First-principles data

When SrCu3Si4O12 (space group Im-3) is calculated with r2SCAN, the volume per atom is 9 Å3/atom. We ran MS-PBEl on Be3HgS4 (space group P-43m) and found that its volume per atom is 17 Å3/atom. We ran EAM (force field) on Ta6PdPt (space group Pm-3) and found that its volume per atom is 18 Å3/atom. We ran HSE06+D3 on Ga5Al3TeSe7 (space group P3m1) (-2.25% biaxial strain in the (0001) plane) and found that its volume per atom is 25 Å3/atom.